## gas-phase reaction InMe2(CF3) → InMe(CF3) + Me
a collision-limit estimate on r2SCAN-D4//PBE0-D3(BJ) results
remark: not checked against measurements
log10 of the upper limit to the high-pressure-limit rate constant (s⁻¹) at 200 °C: -9.0
log10 of the upper limit to the high-pressure-limit rate constant (s⁻¹) at 300 °C: -4.3
log10 of the upper limit to the high-pressure-limit rate constant (s⁻¹) at 400 °C: -1.1

## the reaction CpH* → (Cp)* + H* on Al-terminated Al3Ta(110)
harmonic transition-state theory on optB88-vdW//rev-vdW-DF2 results
remark: the same calculation in rev-vdW-DF2 missed its lab check on barriers
log10(k_f/s⁻¹) at 200 °C: 7.9
log10(k_f/s⁻¹) at 300 °C: 9.0
log10(k_f/s⁻¹) at 400 °C: 9.7
log10 of the reactive uptake coefficient per gas-surface collision at T = 300 °C: -0.6

## baddeleyite-type HfO₂, Mn_Hf defect, charge +1, spin 2, about C1 symmetry, nucleus: O with 1 Mn at 1.84 Å and 2 Hf at 2.09 to 2.15 Å, 1.84 Å from the atom with the most spin
DD-PBE0 on HSE06 geometries results
remark: the ground state is unsure
¹⁷O Fermi contact term: 0.72 MHz
anisotropic ¹⁷O hyperfine coupling constant b (A∥ = a + 2b): 3.59 MHz
¹⁷O quadrupole coupling constant: -4.91 MHz
spin density integrated over the atom's Voronoi cell: 0.024 electrons

## the reaction CO2* → CO* + O* on Al/Ni-terminated NiAl(110) precovered with 8.5 CO per nm², 0.94 nm² cell
optB88-vdW//rev-vdW-DF2 results
remark: the same calculation in rev-vdW-DF2 missed its lab check on clean surfaces' barriers; the surface itself rearranges; it binds differently on the clean surface
change in transition-state energy from the clean surface, with both energies relative to the gas: 0.68 eV